1. Zn5OF4 in I4_1/amd: DFT-r2SCAN net magnetic moment 0.00 μB per atom
2. BaCaSi (barium calcium silicide) in P4/nmm: DFT-r2SCAN electronic permittivity by r2SCAN 15.45
3. Na3PtAu2Sn3 in P-62m: DFT-r2SCAN volume 22.0 Å³ per atom
4. Hf12PdZn4Bi2 intermetallic in Cmmm: r2SCAN+rVV10 density 12.15 g/cm³, cohesive energy 5.33 eV/atom, states at Fermi level 0.62 per eV per atom